Computed values

Crystal  Symmetry  System  Functional  Remark  Fermi contact hyperfine parameter a of ¹¹⁵In [MHz]  Anisotropic ¹¹⁵In hyperfine interaction constant b (A∥ = a + 2b) [MHz]
bixbyite indium oxide  Ia-3  indium monovacancy (VIn), charge -2, spin 1/2, on the In site with 6 O at a mean 2.19 Å, about C1 symmetry, nucleus: In with 6 O at 2.15 to 2.20 Å, 2.2 Å from the atom with the most spin  r2SCAN on HSE06 geometries  this charge is never the stable one; the isotropic part lacks core polarization  -171  -0.56
IGZO  P2/m  pair made of a nitrogen dopant on an oxygen site and an indium monovacancy (NO–VIn), Ga and Zn ordered in rows, charge 0, spin 1, on the In site with 6 O at a mean 2.19 Å and the O site with 1 Ga and 3 In at a mean 2.15 Å, about C1 symmetry, nucleus: In with 5 O at 2.09 to 2.26 Å and 1 N at 2.45 Å, 2.45 Å from the atom with the most spin  r2SCAN on HSE06 geometries  the isotropic part lacks core polarization  127  10.4